First-principles data

bare W(110), surface W atom (bonded to 10 W, and to Cl of the adsorbate; level with the adsorbate-free surface's top heavy atom; one of 3 alike) beside intact adsorbed SiHCl3, coverage 0.88 per nm²
functional: r²SCAN on r²SCAN+rVV10 geometries
remark: at best metastable, as a reacted form is lower
Bader atomic charge q(W) in the electronic ground state: 0.04 e
final-state Bader charge of W, including the core-hole charge: -0.54 e